Cu in Fm-3m, cleavage through a sheet of Ag on Cu sites in the (111) plane, 18.09 Ag per nm² or 1 per primitive cell of the plane, neutral cell, cut between atomic planes 2.06 Å apart / r2SCAN+rVV10 on r2SCAN geometries (remark: not checked against measurements) / ideal work of separation to form two relaxed surfaces: 2.72 J m⁻²
ruthenium in P63/mmc, cleavage along a (0001) plane doped with As at Ru sites, 3.95 As per nm² or 1 per 4 primitive cells of the plane, neutral cell, cut between atomic planes 2.13 Å apart / RPBE on rescaled r2SCAN geometries (remark: not checked against measurements; may be of another magnetic state) / ideal work of separation to form two relaxed surfaces: 3.70 J m⁻²
rhodium in Fm-3m, cleavage along a (111) plane doped with Mn at Rh sites, 4.0 Mn per nm² or 1 per 4 primitive cells of the plane, neutral cell, cut between atomic planes 2.19 Å apart / r2SCAN+rVV10 on r2SCAN geometries (remark: not checked against measurements; r2SCAN probably overstates the clean faces' magnetism) / ideal work of separation to form two relaxed surfaces: 5.17 J m⁻²